First-principles data

* a-InGaZnO₄ at a low density of 5.53 g/cm³, Ga atom (bonded to 4 O; 4.00 Å from the defect) at an O vacancy holding one H (charge +1; as H on metal; the missing O was bonded to 1 Ga and 2 Zn; nearest metals Ga at 1.7 Å, Zn at 2.0 Å, Ga at 3.0 Å, Zn at 3.1 Å and Ga at 3.7 Å): HSE06 on r2SCAN geometries (remark: such values missed their lab check; a learned potential made the glass) C_Q (e²qQ/h) of ⁷¹Ga 32.7 MHz